{"compound": "bare Si(100), with buckled dimers (p(2×2))", "system": "Si atom (bonded to 2 Cl, and to 2 Si of the surface) of intact adsorbed SiCl2, coverage 0.85 per nm²", "method": "HSE06 ΔSCF on r²SCAN+rVV10 geometries", "remark": "its lab check passed, but had no case like this; at best metastable, as a reacted form is lower", "core-level Si 2p3/2 binding energy (from the vacuum level of the adsorbate-free surface, calibrated to one measured line) [eV]": 106.17, "core-level Si 2p3/2 binding-energy shift (relative to the substrate's own line) [eV]": 1.87}
{"compound": "scission of surface-bound AlH2(CH2CHCH2) into surface-bound AlH2 and CH2CHCH2 on the Al/Co termination of CoAl(110)", "method": "optB88-vdW//rev-vdW-DF2", "remark": "the same calculation in rev-vdW-DF2 missed its lab check", "activation barrier from the adsorbed reactant [eV]": 0.62, "energy of the transition state relative to the gas-phase reactant [eV]": -2.82}
{"compound": "amorphous oxide with a metal composition of In:Ga:Zn = 1:4:1", "system": "O vacancy holding one H (charge 0; as H on metal; the missing O was bonded to 2 Ga and 1 Zn; nearest metals Ga at 1.8 Å, Ga at 2.0 Å, Zn at 2.1 Å, Ga at 2.9 Å and Ga at 3.6 Å)", "method": "HSE06 on r²SCAN geometries", "remark": "not checked against measurements; a learned potential made the glass; it may ionize in a larger cell; this form is never the stable one in HSE06", "standard deviation of the whole ESR pattern from In, Ga and H hyperfine splittings [mT]": 158.8, "standard deviation of the whole ESR pattern from In, Ga and H hyperfine splittings (without the nucleus that adds most) [mT]": 16.9, "participation ratio of the spin (as a share of a cell of about 170 atoms)": 0.021}
{"compound": "the gas-phase dissociative electron attachment e⁻ + CuCp(NCMe) → CuCp⁻ + MeCN", "system": "NCMe: acetonitrile", "method": "PBE0-D3(BJ)//ωB97X-D3(BJ)", "remark": "not checked against measurements; a structure keeps a stray imaginary mode", "thermochemical threshold energy at 0 K [eV]": 0.70}
{"compound": "amorphous oxide with a metal composition of In:Ga:Zn = 2:2:1", "system": "Ga atom (bonded to 5 O at 1.86 to 2.11 Å), defect-free, quenched sample 3", "method": "HSE06 on r²SCAN geometries", "remark": "such values missed their lab check; a learned potential made the glass", "quadrupole coupling C_Q of ⁷¹Ga [MHz]": 19.8}
{"compound": "Zr(OtBu)4 adsorbed on hydroxylated α-Al2O3(0001), with 15.3 bridging OH per nm²", "system": "coverage 0.73 per nm², intact", "method": "r²SCAN+rVV10", "remark": "not checked against measurements", "adsorption energy (negative if bound) [eV]": -1.11}
{"compound": "amorphous oxide with a metal composition of In:Ga:Zn = 1:3:6", "system": "O atom (bonded to 1 Ga and 2 Zn; to 1 Ga and 3 Zn without the defect; 3.01 Å from the defect) at interstitial H (charge -1; as a hydroxyl; nearest metals Zn at 2.5 Å, Zn at 2.6 Å, In at 2.7 Å, Ga at 3.0 Å and Zn at 3.0 Å)", "method": "LAK on r²SCAN geometries", "remark": "such values missed their lab check; a learned potential made the glass; it may ionize in a larger cell; metals trap two of the electrons, and in HSE06 such forms are almost never as stable as charge +1; includes a lasting rearrangement of the glass", "quadrupole coupling C_Q of ¹⁷O [MHz]": 3.78}
{"compound": "CoCp(CO)2 adsorbed on hydroxylated bixbyite Y2O3(111), with 3.1 bridging OH per nm²", "system": "coverage 0.52 per nm², intact", "method": "r²SCAN+rVV10", "remark": "a bond of the surface opens", "shortest bond from adsorbate Co to surface Y [Å]": 3.33, "shortest bond from adsorbate C to surface Y [Å]": 2.96, "shortest bond from adsorbate O to surface Y [Å]": 2.33, "shortest bond from adsorbate C to surface O [Å]": 1.30, "largest change in Co-C bond length on adsorption [Å]": 0.174, "largest change in C-O bond length on adsorption [Å]": 0.108}
{"compound": "one chlorine atom introduced into the amorphous Ru50Ta50 structure", "system": "in one cell, at the highest saddle of the easiest endless path, with nearby atoms Ta 2.32, Ta 2.33, Ru 2.48, Ta 2.48, Ru 2.59, Ta 2.71 Å away, without zero-point energy", "method": "RPBE on rescaled r²SCAN geometries", "remark": "not checked against measurements; for H in metallic glasses such barriers are mostly above the measured ones; a learned potential made the glass", "activation energy of permeation (per atom, from Cl2 gas) [eV]": 3.29, "activation energy of diffusion [eV]": 2.07}
{"compound": "B4 Al0.83Sc0.17N with 2.08% cation deficiency and 2.08% nitrogen deficiency in the form of charge-compensating vacancies", "system": "stress-free, one quasi-random Al39Sc8N47 cell", "method": "HSE06", "static permittivity perpendicular to c (at fixed strain)": 8.68, "static permittivity along c (at fixed strain)": 11.26}
{"compound": "Cu segregant at the Ti-terminated Ru(0001)/TiN(111) coincidence interface", "system": "one solute atom per 1.01 nm², matched at 16:13 surface cells, rotated by 13.9°, TiN strained by 0.3% and 0.3%", "method": "r2SCAN", "remark": "not checked against measurements; an idealized interface, with no sites tried inside the TiN; the conductor would break within itself first", "free-surface segregation energy from a substitutional site in bulk Ru (negative if bound) (solute on the TiN fracture surface) [eV]": -0.72}
{"compound": "Al_BV_N centre in freestanding single-layer hexagonal BN", "method": "r²SCAN+rVV10", "most stable charge with Fermi level in mid gap [e]": 0.00}